DFT results

crystal  space group  system  method  remark  result
tetragonal Ga3N4Tl  I-42m  (102) slab  DFT-r2SCAN  -  VBM depth below vacuum 5.70 eV
orthorhombic As2CoRu  Pmn2_1  -  DFT-r2SCAN  the magnetic order is undecided  maximum local magnetic moment 0.52 Bohr magnetons; saturation magnetization 0.00 T; abs(P(E_F)) 0.00 %; energy of the lowest non-ferromagnetic order relative to the ferromagnetic state -1 meV per magnetic atom
Sr2TeS  R-3m  (10-14) surface  r2SCAN+rVV10  -  VBM depth below vacuum 4.40 eV
orthorhombic As2S5  Fdd2  (011) slab  r2SCAN+rVV10  -  specific surface energy 0.24 J/m^2